wurtzite AlN [P63mc], Mg on Al's site next to interstitial H, charge -1, spin 1/2, about Cs symmetry, nucleus: N with 3 Al at 1.84 to 1.87 Å, 1 Mg at 2.04 Å and 1 H at 2.07 Å, 2.07 Å from the atom with the most spin, mean of 2 alike | r²SCAN on HSE06 geometries (remark: this charge is never the stable one; in a test radical the isotropic part was over 25% off the all-electron value) | isotropic ¹⁴N hfcc 21.9 MHz | ¹⁴N dipolar HFCC A_dip (A∥ = A_iso + 2A_dip) 5.23 MHz
GaN, phosphorus–arsenic defect pair (P_N–As_N), charge +1, spin 1/2, about C1 symmetry, nucleus: N with 4 Ga at 1.92 to 1.97 Å, 3.32 Å from the atom with the most spin | HSE06 hybrid DFT | isotropic ¹⁴N hfcc 10.6 MHz | ¹⁴N dipolar HFCC A_dip (A∥ = A_iso + 2A_dip) 3.28 MHz | quadrupolar coupling constant CQ for nitrogen-14 0.32 MHz | quadrupolar asymmetry parameter ηQ 0.27 | N↑ − N↓ in the atom's Voronoi cell 0.064 electrons | local s-channel spin population (PAW-sphere projection) 0.004 electrons
zinc blende BN, hydrogen–hydrogen defect pair (H_i–H_i), charge +1, spin 1/2, about C3v symmetry, nucleus: N with 4 B at 1.51 to 1.57 Å, 3.07 Å from the atom with the most spin, mean of 3 alike | HSE06 hybrid DFT (remark: this charge is never the stable one) | isotropic ¹⁴N hfcc 6.71 MHz | ¹⁴N dipolar HFCC A_dip (A∥ = A_iso + 2A_dip) 0.84 MHz | N↑ − N↓ in the atom's Voronoi cell 0.013 electrons | local s-channel spin population (PAW-sphere projection) 0.002 electrons | site-projected net spin of p character (PAW sphere) 0.009 electrons
Si2N2O [Cmc21], B on Si's site next to N on O's site, charge 0, spin 1, about C1 symmetry, nucleus: N with 1 B at 1.56 Å and 2 Si at 1.72 Å, 2.47 Å from the atom with the most spin | PBEsol on HSE06 geometries | isotropic ¹⁴N hfcc 5.45 MHz | ¹⁴N dipolar HFCC A_dip (A∥ = A_iso + 2A_dip) 3.05 MHz | quadrupolar coupling constant CQ for nitrogen-14 -1.73 MHz | N↑ − N↓ in the atom's Voronoi cell 0.120 electrons
β-Si3N4, osmium incorporated on the silicon sublattice (Os_Si), charge +2, spin 1, about Cs symmetry, nucleus: N with 2 Si at 1.80 Å and 1 Os at 1.89 Å, 1.89 Å from the atom with the most spin | HSE06 hybrid DFT (remark: the ground state is unsure) | isotropic ¹⁴N hfcc 2.89 MHz | ¹⁴N dipolar HFCC A_dip (A∥ = A_iso + 2A_dip) 5.96 MHz | quadrupolar coupling constant CQ for nitrogen-14 1.48 MHz | quadrupolar asymmetry parameter ηQ 0.37 | N↑ − N↓ in the atom's Voronoi cell 0.262 electrons | local s-channel spin population (PAW-sphere projection) 0.005 electrons